DFT results

## gallium(III) phosphide (GaP) (R-3m, no. 166)
GFN1-xTB (tight binding) results
elastic constant C44: 33.74 GPa
Poisson's ratio (Hill average): 0.265
Vickers hardness (empirical estimate): 5.019 GPa
longitudinal speed of sound in a polycrystal: 5.412 km/s
transverse speed of sound in a polycrystal: 3.060 km/s
elastic Debye temperature: 353.5 K
experimental value: GaP (F-43m): Poisson's ratio 0.31 (single crystal), Knoop hardness 9.45 GPa (25 g load, varies by ±1550 MPa with indenter orientation), longitudinal speed of sound 6.3 km/s, transverse speed of sound 3.75 km/s, Debye temperature 446 K (300 K)

## AgCu$_{5}$Sn$_{2}$ intermetallic (Amm2, no. 38)
SevenNet-l3i5 (machine-learned potential) results
energy of formation: 0.04 eV/atom